Calculated properties

RuCp2 adsorbed on bare Re(0001), coverage 0.95 per nm², intact; r²SCAN+rVV10 (remark: partly dissociated, with a bond stretched by over 18%; at best metastable, as a reacted form is lower in r2SCAN+rVV10); Bader charge on the adsorbate (net, positive for electron loss): -0.83 e; change in surface work function due to the adsorbate: -1.52 eV
AlH(CH₃)* on Al/Sc-terminated Al₃Sc(111) precovered with 8.6 Cl*/nm², slab area 1.16 × 10⁻¹⁴ cm² per cell; rev-vdW-DF2 (remark: an adsorbed state may be short-lived); Bader charge on the adsorbate (net): 0.80 e; ΔΦ (after minus before adsorption): -0.23 eV; ω_max of the adsorbate (harmonic): 3042 cm-1
F2 adsorbed on fluorinated anatase TiO2(101), with 5.2 terminal F and 5.2 bridging F per nm², coverage 0.86 per nm², intact; r²SCAN+rVV10 (remark: at best metastable, as a reacted form is lower in r2SCAN+rVV10); Bader charge on the adsorbate (net, positive for electron loss): -0.01 e; vacuum-level change caused by the adsorbate: -0.02 eV
CO adsorbed on bare IrO2(110), coverage 0.83 per nm², intact; r²SCAN+rVV10 (remark: the thin slab distorts); Bader charge on the adsorbate (net, positive for electron loss): -0.01 e; change in surface work function due to the adsorbate: 0.01 eV
O* on Rh(111) in the presence of 1.9 adsorbed MeCp per nm², slab area 1.57 × 10⁻¹⁴ cm² per cell; rev-vdW-DF2; Bader charge on the adsorbate (net): -0.79 e; ΔΦ (after minus before adsorption): 0.15 eV; ω_max of the adsorbate (harmonic): 479 cm-1
CH₂OH* on Ru(101̄5) with C5H5 preadsorbed at 1.8 nm⁻², slab area 1.69 × 10⁻¹⁴ cm² per cell; rev-vdW-DF2; Bader charge on the adsorbate (net): -0.29 e; ΔΦ (after minus before adsorption): 0.04 eV; ω_max of the adsorbate (harmonic): 3362 cm-1
OCHCH₂CO on Ir(100); rev-vdW-DF2; Bader charge on the adsorbate (net): -0.65 e; change in work function due to adsorption of one adsorbate per 1.19 nm²: -0.44 eV; ω_max of the adsorbate (harmonic): 3005 cm-1
SiHCl₂ adsorbed on Si-terminated CoSi₂(111) precovered with 1.3 iPr-amd per nm², 1.49 nm² cell, iPr-amd: N,N'-diisopropylacetamidinate; rev-vdW-DF2; Bader charge on the adsorbate (net): -0.28 e; ΔΦ (after minus before adsorption): 0.12 eV; ω_max of the adsorbate (harmonic): 2182 cm-1
AlH(CH3) adsorbed on Al-terminated Al3Ta(110) precovered with 17.2 Al per nm², 1.4 nm² cell; rev-vdW-DF2; Bader charge on the adsorbate (net): -0.30 e; ΔΦ (after minus before adsorption): -0.05 eV; ω_max of the adsorbate (harmonic): 3018 cm-1
pyridine adsorbed on AlN(10-10), with one NH2 on each top Al and one H on each top N, molecular adsorption, coverage 1.08 nm⁻²; r²SCAN+rVV10; Bader charge on the adsorbate (net, positive for electron loss): 0.00 e; vacuum-level change caused by the adsorbate: -0.15 eV
N adatom on the Mo(321) surface with an initial NH areal density of 14.4 nm⁻², slab area 1.11 × 10⁻¹⁴ cm² per cell; rev-vdW-DF2 (remark: the layer rearranges into a higher form than its reference, and a lower one may exist; the search may have missed a lower arrangement of the layer); Bader charge on the adsorbate (net): -1.23 e; ΔΦ (after minus before adsorption): 0.00 eV; ω_max of the adsorbate (harmonic): 590 cm-1
Ru/Si-terminated CsCl-type RuSi(110) precovered with 14.4 Si per nm², with CH₂N adsorbed, slab area 0.97 × 10⁻¹⁴ cm² per cell; rev-vdW-DF2; Bader charge on the adsorbate (net): -2.01 e; ΔΦ (after minus before adsorption): -0.14 eV; ω_max of the adsorbate (harmonic): 2965 cm-1
Al/Ru-terminated RuAl(110) with adsorbed cyclo-C(CH₂CH₃)CH₂CH₂CH₂CH₂; rev-vdW-DF2 (remark: some starts fell apart, so it may be short-lived); Bader charge on the adsorbate (net): -0.18 e; change in work function due to adsorption of one adsorbate per 1.01 nm²: -1.01 eV; ω_max of the adsorbate (harmonic): 3014 cm-1
SiH3SiHSiH3 adsorbed on Ni/Si-terminated NiSi(111) precovered with 7.8 Ni per nm², 1.16 nm² cell; rev-vdW-DF2 (remark: an adsorbed state may be short-lived); Bader charge on the adsorbate (net): 0.09 e; ΔΦ (after minus before adsorption): 0.06 eV; ω_max of the adsorbate (harmonic): 2152 cm-1
HI adsorbed on Al/Ni-terminated NiAl(110) precovered with 7.5 I per nm², 0.94 nm² cell; rev-vdW-DF2; Bader charge on the adsorbate (net): -0.06 e; ΔΦ (after minus before adsorption): 0.31 eV; ω_max of the adsorbate (harmonic): 1839 cm-1
AlH3(N(CH3)3) adsorbed on Al-terminated θ-CuAl2(001) precovered with 6.2 I per nm², slab area 1.46 × 10⁻¹⁴ cm² per cell; rev-vdW-DF2 (remark: the layer rearranges into a higher form than its reference, and a lower one may exist); Bader charge on the adsorbate (net): -0.27 e; ΔΦ (after minus before adsorption): -1.06 eV; ω_max of the adsorbate (harmonic): 3067 cm-1
atomic Si adsorbed on Si-terminated NiSi2(111) precovered with 5.2 CH3 per nm², slab area 1.15 × 10⁻¹⁴ cm² per cell; rev-vdW-DF2; Bader charge on the adsorbate (net): 0.09 e; ΔΦ (after minus before adsorption): 0.13 eV; ω_max of the adsorbate (harmonic): 267 cm-1
Si2H6 adsorbed on Si-terminated tetragonal MoSi2(112) precovered with 14.5 F per nm², 1.24 nm² cell; rev-vdW-DF2 (remark: the surface itself rearranges; the layer rearranges into a lower form than its reference; may include a further rebuilding of the surface); Bader charge on the adsorbate (net): 0.11 e; ΔΦ (after minus before adsorption): -0.36 eV; ω_max of the adsorbate (harmonic): 2197 cm-1
MoO₂Cl₂ on Si-terminated Mo₃Si(110) with 17.7 preadsorbed Si atoms per nm², slab area 1.35 × 10⁻¹⁴ cm² per cell; rev-vdW-DF2 (remark: the surface itself rearranges; the layer rearranges into a higher form than its reference, and a lower one may exist; an adsorbed state may be short-lived; the search may have missed a lower arrangement of the layer); Bader charge on the adsorbate (net): -2.38 e; ΔΦ (after minus before adsorption): 0.32 eV; ω_max of the adsorbate (harmonic): 678 cm-1
NiCl adsorbed at 11.5 H nm⁻² precoverage on the Ni-terminated δ-Ni₂Si(100) surface (axes b<a<c), slab area 1.05 × 10⁻¹⁴ cm² per cell; rev-vdW-DF2; Bader charge on the adsorbate (net): -0.34 e; ΔΦ (after minus before adsorption): 0.01 eV; ω_max of the adsorbate (harmonic): 241 cm-1
Ir(C₂H₄) on Al/Ir-terminated IrAl(110) in the presence of preadsorbed AlCl (5.9 × 10¹⁴ cm⁻²), slab area 1.02 × 10⁻¹⁴ cm² per cell; rev-vdW-DF2; Bader charge on the adsorbate (net): -1.83 e; ΔΦ (after minus before adsorption): -0.79 eV; ω_max of the adsorbate (harmonic): 3086 cm-1
CN on Al/Co-terminated CoAl(110) in the presence of preadsorbed AlCl (6.6 × 10¹⁴ cm⁻²), slab area 0.91 × 10⁻¹⁴ cm² per cell; rev-vdW-DF2 (remark: an adsorbed state may be short-lived); Bader charge on the adsorbate (net): -0.97 e; ΔΦ (after minus before adsorption): 0.08 eV; ω_max of the adsorbate (harmonic): 1834 cm-1
atomic hydrogen on the silicon-terminated (112) face of tetragonal WSi₂ precovered with tungsten at 18.5 atoms/nm², slab area 1.24 × 10⁻¹⁴ cm² per cell; rev-vdW-DF2 (remark: the layer is metastable); Bader charge on the adsorbate (net): -0.45 e; ΔΦ (after minus before adsorption): 0.02 eV; ω_max of the adsorbate (harmonic): 1330 cm-1
AsH₃ on aminated monoclinic-phase HfO₂(001), 3.8 μ₂-NH₂ and 3.8 μ₂-OH per nm², molecular adsorption, coverage 0.95 nm⁻²; r²SCAN+rVV10 (remark: the surface is metastable, as it has a lower form); Bader charge on the adsorbate (net, positive for electron loss): 0.04 e; vacuum-level change caused by the adsorbate: -0.22 eV
Pt(CH3)F5 adsorbed on Pt(111); rev-vdW-DF2; Bader charge on the adsorbate (net): -1.07 e; change in work function due to adsorption of one adsorbate per 1.29 nm²: 0.98 eV; ω_max of the adsorbate (harmonic): 3086 cm-1
CF2 adsorbed on fluorinated bixbyite Y2O3(111), with 9.3 F per nm², coverage 0.52 per nm², intact; r²SCAN+rVV10 (remark: one of several forms of this termination; at best metastable, as a reacted form is lower in r2SCAN+rVV10); Bader charge on the adsorbate (net, positive for electron loss): -0.18 e; vacuum-level change caused by the adsorbate: 0.45 eV
OH adsorbed on F-terminated Si(111), with one F on each top Si atom, molecular adsorption, coverage 0.87 nm⁻²; r²SCAN+rVV10 (remark: an idealized termination; a bond of the surface opens); Bader charge on the adsorbate (net, positive for electron loss): -0.82 e; vacuum-level change caused by the adsorbate: -0.44 eV; adsorbate spin magnetic moment from Hirshfeld partitioning (absolute value): 0.05 μ_B
MoCl₅ on hydroxylated h-La₂O₃(0001) (10.0 OH/nm²), molecular adsorption, coverage 0.83 nm⁻²; r²SCAN+rVV10 (remark: one of several forms of this termination; the surface is metastable, as it has a lower form; a bond of the surface opens); Bader charge on the adsorbate (net, positive for electron loss): -0.67 e; vacuum-level change caused by the adsorbate: 2.24 eV; adsorbate spin magnetic moment from Hirshfeld partitioning (absolute value): 1.04 μ_B
adsorbed CH₃ on the aluminum-terminated (110) surface of Al₃Ti already bearing 5.7 Al(CH₃) per square nanometer, slab area 1.4 × 10⁻¹⁴ cm² per cell; rev-vdW-DF2 (remark: the layer rearranges into a lower form than its reference; the search may have missed a lower arrangement of the layer); Bader charge on the adsorbate (net): -0.74 e; ΔΦ (after minus before adsorption): 0.04 eV; ω_max of the adsorbate (harmonic): 3000 cm-1
SiH3(NMe2) adsorbed on α-cristobalite SiO2(101) with 4.9 NH2 per nm², molecular adsorption, coverage 0.61 nm⁻²; r²SCAN+rVV10 (remark: the surface is metastable, as it has a lower form); Bader charge on the adsorbate (net, positive for electron loss): 0.01 e; vacuum-level change caused by the adsorbate: 0.10 eV
Zr(NMe2)4 adsorbed on bare β-Si3N4(0001), molecular adsorption, coverage 0.67 nm⁻²; r²SCAN+rVV10 (remark: partly dissociated, with a bond stretched by over 18%; the surface is metastable, as it has a lower form); Bader charge on the adsorbate (net, positive for electron loss): -0.30 e; vacuum-level change caused by the adsorbate: -1.39 eV
H2 adsorbed on Al-terminated γ-TiAl(110) precovered with 4.4 N(CH3)2 per nm², slab area 1.37 × 10⁻¹⁴ cm² per cell; rev-vdW-DF2; Bader charge on the adsorbate (net): -0.01 e; ΔΦ (after minus before adsorption): 0.01 eV; ω_max of the adsorbate (harmonic): 4263 cm-1